When the point defect C(P) (next to 1 Mo, 3 Ta and 2 W) in monoclinic TaWMoP3 (space group Cm, No. 8) (dopant: C, 11.1%) is calculated with GGA-PBEsol, the density of states within about 0.4 eV of the Fermi energy is 0.410 states/eV per atom.
When a (110) thin film of ordered Mg0.5Zn0.5O (around 8 Å thick, {100} surface in the parent cubic setting, substitutional Ge on the outermost Zn sites) is calculated with PBE0@PBE, the EA is 1.8 eV.
We ran GGA-PBEsol on hexagonal Mn2SbBi (space group P-6m2, No. 187) and found that its density of states within about 0.4 eV of the Fermi energy is 0.562 states/eV per atom, its spin polarization ratio near the Fermi energy is -9.66 % and its largest single-site spin moment (m_max) is 3.611 μB.
We ran GGA-PBEsol on a (0001) slab of rhombohedral W2Mo5 (space group R-3m, No. 166) (film thickness 6.3 Å) and found that its work function Φ is 4.0 eV.
When a (110) slab of tetragonal ordered In0.5Ga0.5N (space group I-42d, No. 122) (film thickness 3.4 Å) is calculated with GGA-PBE, the EA is 4.1 eV.
We ran r2SCAN meta-GGA on a sheet of TaSnS4 and found that its lattice parameter a is 3.546 Å, its b is 6.481 Å, its nearest-neighbor distance averaged over all atoms is 2.490 Å, its distance between the outermost atomic planes is 2.849 Å and its mean S–neighbor distance (3 nearest neighbors) is 2.541 Å.
When the point defect O(N) (next to 5 Mo and 1 W) in orthorhombic ordered W0.25Mo0.75N (space group Fmm2, No. 42) (1 out of 12) is calculated with GGA-PBE (remark: doubtful: it includes the strain energy of another functional's geometry), the substitution energy is -0.1 eV.
We ran HSE06@PBE on the (010) surface of SnSiO4 (space group P21/c) (9.1 Å film) and found that its calculated energy band gap is 3.7 eV.
When a (111) slab of Cu3Au-type TaIr3 (film thickness 4.5 Å) is calculated with MACE-MPA-0 (machine-learned potential), the surface formation energy is 2.6 J m-2.
When B3 ZnO is calculated with GW (G0W0 from PBE), the calculated energy band gap is 1.3 eV. Measurements on it find a band gap of 3.27 eV (zinc blende).
We ran r2SCAN meta-GGA on monoclinic ordered Ba0.5Sr0.5Ga4 (space group C2/m, No. 12) and found that its density of states within about 0.4 eV of the Fermi energy is 0.248 states/eV per atom.
When orthorhombic CoNiCu (space group Imm2, No. 44) is calculated with GGA-PBEsol, the net magnetic moment μ is 0.7 μB/atom.
When Ni substituting for Li (site 2 of 3) in Li6O2ClBr (space group P4/mmm) (1 in 18) is calculated with PBE0, the calculated HOMO-LUMO energy gap ΔEHL is 4.035 eV, the M_tot per cell is 1 μB and the largest single-site spin moment (m_max) is 0.819 μB.
We ran r2SCAN meta-GGA on a (010) slab of monoclinic ordered Sn0.5Si2.5C (space group Cm, No. 8) (film thickness 3.6 Å) and found that its ionization energy is 5.2 eV.
We ran GGA-PBEsol on a (110) slab of zincblende SnC (5.3 Å thick hydrogen-passivated film) and found that its EA is 2.4 eV.
We ran PET-OMat-S (machine-learned potential) on a neutral Ge vacancy in GeC3 (space group P-4m2) (32-atom cell, C-rich) and found that its E_f is 5.1 eV.
When the (11-20) surface of CaHgF2I2 (space group R-3m) (5.9 Å film) is calculated with GGA-PBEsol, the surface formation energy is 0.2 J m-2.
When the neutral point defect Va(Co) in hexagonal Co3Zn2O8 (space group P63mc, No. 186) (26-site supercell) is calculated with r2SCAN meta-GGA, the average outward displacement of the defect's nearest neighbors is 0.164 Å and the maximum atomic displacement in the host lattice is 0.278 Å.
When the (110) surface of TiCrN2 (space group P4/mmm) (8.3 Å film) is calculated with GGA-PBE, the net magnetic moment μ is 0.7 μB/atom.
We ran LAK on a two-dimensional crystal of rhombohedral SnBiSbTe4 (space group R3m, No. 160) (thickness 1 layer) (remark: doubtful: the k-points may have missed a band edge, or a crossing of bands) and found that its calculated Eg^dir is 0.857 eV.
We ran PBE+D3(BJ) on the neutral point defect Va(N) (next to 1 Ge and 3 Si) in rhombohedral ordered Ge1.5Si1.5N4 (space group R-3m, No. 166) (vs. pure elements, 28 atoms/cell) (remark: doubtful: it includes the strain energy of another functional's geometry) and found that its E_f is 4.0 eV.
We ran GGA-PBE on a (11-20) slab of rhombohedral ScCdInO4 (space group R3m, No. 160) (film thickness 5.2 Å) and found that its ionization energy is 5.4 eV.
We ran GGA-PBE on the point defect B(Si) (site 4 of 9) in monoclinic Sn5Si9 (space group Cm, No. 8) (1 out of 27) and found that its density of states within about 0.4 eV of the Fermi energy is 0.095 states/eV per atom.
We ran r2SCAN meta-GGA on a neutral Sr interstitial in SrC2-II (space group C2/c) (24-atom cell, Sr-rich) and found that its E_f is 3.2 eV.
When the neutral point defect C(i) in Zr2InC MAX phase (space group P63/mmc, No. 194) (vs. pure elements, 32 atoms/cell) is calculated with r2SCAN meta-GGA (remark: doubtful: it includes the strain energy of another functional's geometry), the E_f is 2.4 eV.
When cubic ordered Hf0.25Zr0.75N (space group Pm-3m, No. 221) is calculated with SevenNet-0 (machine-learned potential), the V/N is 12 Å³/atom.
We ran HSE06 hybrid DFT on a sheet of CrSBr (space group Pmmn) (1 layer) and found that its EA is 5.1 eV.
When chalcopyrite CdSnP2 is calculated with r²SCAN+D3(BJ), the calculated energy band gap is 0.9 eV. In experiments on it, the band gap is 1.14 eV.
We ran SevenNet-l3i5 (machine-learned potential) on the neutral point defect Va(Zn) in tetragonal ZnTe (space group I-4m2, No. 119) (Te-rich chemical potentials, 32 atoms per supercell, biaxial ε∥ = +1.6% in (001)) and found that its E_f is 0.7 eV.
When a (010) slab of orthorhombic ordered W0.5Mo0.5 (space group Cmmm, No. 65) (film thickness 13.5 Å) is calculated with r2SCAN meta-GGA (remark: doubtful: it includes the strain energy of another functional's geometry), the surface formation energy is 3.2 J m-2.
When the (010) surface of Cd2HgS2Se (space group Cm) (4.1 Å film) is calculated with r2SCAN meta-GGA, the ionization energy is 6.0 eV.
We ran GGA-PBEsol on monoclinic ordered In0.5Ga0.5As (space group Cm, No. 8) and found that its V/N is 25 Å³/atom.